Computed values

PET-OMat-S (machine-learned potential) predicts that Cr2AuSe4 [Fd-3m] has a shear modulus (Hill average) of 25.77 GPa, a Young's modulus (Hill average) of 68.82 GPa, an elastic constant C11 of 99.23 GPa, an elastic constant C12 of 54.90 GPa, an elastic constant C44 of 28.50 GPa and a Poisson's ratio (Hill average) of 0.335.
PET-OMat-S (machine-learned potential) predicts that Nd2FeCoO6 [P4/mmm] has a shear modulus (Hill average) of 95.39 GPa, a Young's modulus (Hill average) of 236.3 GPa, an elastic constant C11 of 294.0 GPa, an elastic constant C12 of 68.36 GPa, an elastic constant C13 of 82.80 GPa and an elastic constant C33 of 301.2 GPa.
PBEsol gives Sr2LuInTe4 [P2/m] a shear modulus (Hill average) of 21.78 GPa, a Young's modulus (Hill average) of 54.41 GPa, a Poisson's ratio (Hill average) of 0.249, a longitudinal speed of sound in a polycrystal of 3.274 km/s, a transverse speed of sound in a polycrystal of 1.893 km/s and an elastic Debye temperature of 194.4 K.
SevenNet-l3i5 (machine-learned potential) predicts that body-centered tetragonal Sn [I4/mmm] has a shear modulus (Hill average) of 2.85 GPa, a Young's modulus (Hill average) of 8.38 GPa, an elastic constant C11 of 44.47 GPa, an elastic constant C12 of 44.16 GPa, an elastic constant C13 of 43.06 GPa and an elastic constant C33 of 61.39 GPa. As measured, Sn (I41/amd) has a Young's modulus of 55 GPa (298 K). As measured, Sn (β, I41/amd) has a shear modulus of 18.4 GPa (293 K).
LDA gives HgZnSe2 [P6_3mc] a shear modulus (Hill average) of 20.37 GPa, a Young's modulus (Hill average) of 55.08 GPa, an elastic constant C11 of 86.08 GPa, an elastic constant C12 of 49.64 GPa, an elastic constant C13 of 44.31 GPa and an elastic constant C33 of 110.9 GPa.
PET-OMat-S (machine-learned potential) predicts that Sc4FePd2Zn [R-3m] has a shear modulus (Hill average) of 39.03 GPa, a Young's modulus (Hill average) of 102.4 GPa, an elastic constant C11 of 144.7 GPa, an elastic constant C12 of 69.70 GPa, an elastic constant C13 of 59.51 GPa and an elastic constant C33 of 151.3 GPa.
MACE-MPA-0 (machine-learned potential) gives AlGaTa2O8 [Cm] a shear modulus (Hill average) of 68.61 GPa, a Young's modulus (Hill average) of 181.1 GPa, a Poisson's ratio (Hill average) of 0.320, a longitudinal speed of sound in a polycrystal of 6.330 km/s, a transverse speed of sound in a polycrystal of 3.257 km/s and an elastic Debye temperature of 467.2 K.
r²SCAN gives Sr2LuAsO6 [C2/m] (cell parameters taken from Sr2LuSbO6) a shear modulus (Hill average) of 62.60 GPa, a Young's modulus (Hill average) of 157.8 GPa, a Poisson's ratio (Hill average) of 0.261, a longitudinal speed of sound in a polycrystal of 5.559 km/s and a transverse speed of sound in a polycrystal of 3.163 km/s.
PBEsol predicts that Ba2SrSb2 [P-3m1] has a shear modulus (Hill average) of 12.50 GPa, a Young's modulus (Hill average) of 32.81 GPa, an elastic constant C11 of 47.86 GPa, an elastic constant C12 of 26.32 GPa and an elastic constant C13 of 17.30 GPa.
SevenNet-l3i5+D3(BJ) (machine-learned potential) gives Sr2AgO2Cl [R-3m] a shear modulus (Hill average) of 17.06 GPa, a Young's modulus (Hill average) of 46.50 GPa, an elastic constant C11 of 82.70 GPa, an elastic constant C12 of 45.29 GPa, an elastic constant C13 of 38.94 GPa and an elastic constant C33 of 97.04 GPa.
EAM (force field) gives Co2Pt2Fe [Imm2] a shear modulus (Hill average) of 50.31 GPa, a Young's modulus (Hill average) of 139.2 GPa, a Poisson's ratio (Hill average) of 0.383, a longitudinal speed of sound in a polycrystal of 4.220 km/s, a transverse speed of sound in a polycrystal of 1.837 km/s and an elastic Debye temperature of 265.7 K.
PET-OMAD-S (machine-learned potential) gives ZrNb2MoC4 [R-3m] a shear modulus (Hill average) of 146.0 GPa, a Young's modulus (Hill average) of 371.2 GPa, an elastic constant C11 of 451.7 GPa, an elastic constant C12 of 161.6 GPa, an elastic constant C13 of 197.2 GPa and an elastic constant C33 of 417.0 GPa.
PET-OMAD-S (machine-learned potential) gives Ta5V3 [P4/mmm] a shear modulus (Hill average) of 28.63 GPa, a Young's modulus (Hill average) of 81.39 GPa, an elastic constant C11 of 227.8 GPa, an elastic constant C12 of 149.0 GPa, an elastic constant C13 of 139.7 GPa and an elastic constant C33 of 237.8 GPa.
PBEsol predicts that Ag2MnSnS4 [I-4] has a shear modulus (Hill average) of 14.86 GPa, a Young's modulus (Hill average) of 41.35 GPa, a largest spin moment on one atom of 3.981 μB, a Poisson's ratio (Hill average) of 0.391, a longitudinal speed of sound in a polycrystal of 4.170 km/s and a transverse speed of sound in a polycrystal of 1.765 km/s.
PET-OMAD-S (machine-learned potential) gives PbSn2Se2Te [P3m1] a shear modulus (Hill average) of 23.05 GPa, a Young's modulus (Hill average) of 59.34 GPa, an elastic constant C11 of 77.09 GPa, an elastic constant C12 of 24.21 GPa, an elastic constant C13 of 38.62 GPa and an elastic constant C33 of 61.56 GPa.
SevenNet-l3i5 (machine-learned potential) gives ZrNb4Co [P4/mmm] a shear modulus (Hill average) of 23.84 GPa, a Young's modulus (Hill average) of 67.73 GPa, an elastic constant C11 of 198.1 GPa, an elastic constant C12 of 124.1 GPa, an elastic constant C13 of 108.9 GPa and an elastic constant C33 of 196.2 GPa.
PET-OMAD-S (machine-learned potential) gives CaAg2SnTe4 [I-42m] a shear modulus (Hill average) of 5.58 GPa, a Young's modulus (Hill average) of 15.85 GPa, an elastic constant C11 of 46.64 GPa, an elastic constant C12 of 39.46 GPa, an elastic constant C13 of 33.82 GPa and an elastic constant C33 of 30.54 GPa.
MACE-MPA-0 (machine-learned potential) gives YLa3O6 [R-3] a shear modulus (Hill average) of 44.04 GPa, a Young's modulus (Hill average) of 112.4 GPa, an elastic constant C11 of 188.4 GPa, an elastic constant C12 of 82.98 GPa, an elastic constant C13 of 42.91 GPa and an elastic constant C33 of 97.34 GPa.
CHGNet 0.3.0 (machine-learned potential) gives Ca2OS [Pmmn] a shear modulus (Hill average) of 27.37 GPa, a Young's modulus (Hill average) of 72.19 GPa, a Poisson's ratio (Hill average) of 0.319, a longitudinal speed of sound in a polycrystal of 6.138 km/s, a transverse speed of sound in a polycrystal of 3.166 km/s and an elastic Debye temperature of 392.2 K.
MACE-MPA-0 (machine-learned potential) gives Cs2RhCl4IBr [I4mm] (remark: doubtful: it relaxed to a cell whose proportions differ from the given one's by over 8%) a shear modulus (Hill average) of 4.48 GPa, a Young's modulus (Hill average) of 11.54 GPa, an elastic constant C11 of 19.84 GPa, an elastic constant C12 of 5.97 GPa, an elastic constant C13 of 5.63 GPa and an elastic constant C33 of 10.81 GPa.
PET-OMAD-S (machine-learned potential) predicts that LaNa3Se3 [R-3] has a shear modulus (Hill average) of 11.20 GPa, a Young's modulus (Hill average) of 29.83 GPa, an elastic constant C11 of 48.09 GPa, an elastic constant C12 of 25.34 GPa, an elastic constant C13 of 23.46 GPa and an elastic constant C33 of 32.01 GPa.
MACE-MPA-0 (machine-learned potential) predicts that TiFeCoGe [F-43m] (on the lattice of CrFeCoGe) has a shear modulus (Hill average) of 101.5 GPa, a Young's modulus (Hill average) of 270.6 GPa, an elastic constant C11 of 365.9 GPa, an elastic constant C12 of 223.1 GPa, an elastic constant C44 of 128.4 GPa and a Poisson's ratio (Hill average) of 0.333.
PET-OMat-S (machine-learned potential) gives Ti2FeIr2CuGa2 [I222] a shear modulus (Hill average) of 61.75 GPa, a Young's modulus (Hill average) of 166.6 GPa, a highest zone-centre vibration of the computed cell of 309.7 cm⁻¹, an energy relative to the P-4m2 order with 100% unlike pairs of 6.188 meV/atom, a Poisson's ratio (Hill average) of 0.349 and a longitudinal speed of sound in a polycrystal of 4.915 km/s.
PBEsol gives β1-K2UF6 a shear modulus (Hill average) of 21.04 GPa, a Young's modulus (Hill average) of 55.19 GPa, an elastic constant C11 of 73.97 GPa, an elastic constant C12 of 37.34 GPa, an elastic constant C13 of 23.82 GPa and an elastic constant C33 of 126.5 GPa.
MACE-MPA-0 (machine-learned potential) gives Ti2CrN3 [I4/mmm] a shear modulus (Hill average) of 124.0 GPa, a Young's modulus (Hill average) of 318.2 GPa, an elastic constant C11 of 449.8 GPa, an elastic constant C12 of 216.8 GPa, an elastic constant C13 of 110.7 GPa and an elastic constant C33 of 438.3 GPa.
MEAM (force field) predicts that Fe2Mn [Cmcm] has a shear modulus (Hill average) of 43.49 GPa, a Young's modulus (Hill average) of 119.1 GPa, a Poisson's ratio (Hill average) of 0.369, a longitudinal speed of sound in a polycrystal of 5.227 km/s, a transverse speed of sound in a polycrystal of 2.378 km/s and an elastic Debye temperature of 348.7 K.
PET-MAD-S 1.6 (machine-learned potential) predicts that SrMoS3 [Pm-3m] has a shear modulus (Hill average) of 26.08 GPa, a Young's modulus (Hill average) of 71.15 GPa, an elastic constant C11 of 125.4 GPa, an elastic constant C12 of 67.99 GPa, an elastic constant C44 of 24.47 GPa and a Poisson's ratio (Hill average) of 0.364.
PET-OMat-S (machine-learned potential) gives AuAg4In [Cmmm] a shear modulus (Hill average) of 20.51 GPa, a Young's modulus (Hill average) of 57.00 GPa, a Poisson's ratio (Hill average) of 0.390, a longitudinal speed of sound in a polycrystal of 3.196 km/s, a transverse speed of sound in a polycrystal of 1.360 km/s and an elastic Debye temperature of 172.9 K.
EAM (force field) gives PdAu6Al [P4/mmm] a shear modulus (Hill average) of 29.61 GPa, a Young's modulus (Hill average) of 83.39 GPa, an elastic constant C11 of 174.5 GPa, an elastic constant C12 of 139.9 GPa, an elastic constant C13 of 140.0 GPa and an elastic constant C33 of 172.8 GPa.
PET-MAD-S 1.6 (machine-learned potential) gives NbZn2Ge [P4/mmm] a shear modulus (Hill average) of 56.49 GPa, a Young's modulus (Hill average) of 146.8 GPa, an elastic constant C11 of 191.3 GPa, an elastic constant C12 of 110.5 GPa, an elastic constant C13 of 91.11 GPa and an elastic constant C33 of 147.4 GPa.
SevenNet-l3i5 (machine-learned potential) predicts that Hf4InC2Sb [P-6m2] has a shear modulus (Hill average) of 50.62 GPa, a Young's modulus (Hill average) of 134.2 GPa, an elastic constant C11 of 204.6 GPa, an elastic constant C12 of 95.28 GPa, an elastic constant C13 of 92.01 GPa and an elastic constant C33 of 191.2 GPa.
SevenNet-0 (machine-learned potential) predicts that Mg3Lu4Al [P4/mmm] has a shear modulus (Hill average) of 14.44 GPa, a Young's modulus (Hill average) of 39.37 GPa, an elastic constant C11 of 60.32 GPa, an elastic constant C12 of 43.90 GPa, an elastic constant C13 of 41.95 GPa and an elastic constant C33 of 57.06 GPa.